Calculated properties

Task: estimate the PBEsol result for AuLuO₂ (R3̄m).
Answer: m_h* (harmonic average over directions) 0.459 m_0, G_VRH 31.44 GPa, isotropic Young's modulus in the Voigt–Reuss–Hill (VRH) scheme 87.41 GPa, elastic stiffness constant C11 182.8 GPa and elastic stiffness constant C12 68.35 GPa

Q: What does HSE06+D3 give for SSe₇Sn₃Ti (P3m1) (+0.75% biaxial strain in the (0001) plane)?
A: The calculated direct gap E_g,dir is 1.009 eV, the E_strained − E_unstrained is 1.131 meV atom⁻¹ and the average in-plane stress (σ_xx + σ_yy)/2 (tensile > 0) is 1.001 GPa.

Q: What does PBEsol give for CuHfInPt (F4̄3m)?
A: The lowest optical phonon frequency at Γ (imaginary shown as negative) is 98.21 1/cm.

Task: estimate the MACE-MPA-0 (machine-learned potential) result for AuCdSb (P6₃mc) (on the lattice of MgAuSb).
Answer: bulk modulus B 73 GPa

Q: What does PBEsol give for Co₂Ga₂La (P4/nmm)?
A: The elastic stiffness constant C33 is 165.3 GPa, the elastic stiffness constant C44 is 34.98 GPa, the Poisson's ratio (Voigt–Reuss–Hill average) is 0.359, the v_L (polycrystal) is 4.586 km s⁻¹, the transverse elastic wave velocity in the polycrystal is 2.149 km s⁻¹ and the θ_D from the mean sound velocity is 282.4 K.

Task: estimate the EAM (force field) result for FePd₃Ti₄ (P4/mmm).
Answer: bulk modulus B 124 GPa

Q: What does BLYP give for In₂ScZn (P4/mmm)?
A: The electronic density of states near the Fermi level (within about 0.2 eV) is 0.357 states/eV per atom and the average band velocity magnitude at E_F is 7.214 10⁵ m/s.

Task: estimate the mTASK result for yttrium disilicate (Fd3̄m) (+1% uniaxial strain along [110], other dimensions held).
Answer: calculated band gap E_g 6.91 eV